First-principles data

orthorhombic intermetallic AgCu₃Au₂Sn₂ (Amm2) / LAK / DOS within ~0.2 eV of E_F 0.243 states/eV per atom
SiC (Pmma) / DFT-r2SCAN / DOS within ~0.2 eV of E_F 0.197 states/eV per atom / Fermi-surface average of v_F 8.152 10⁵ m/s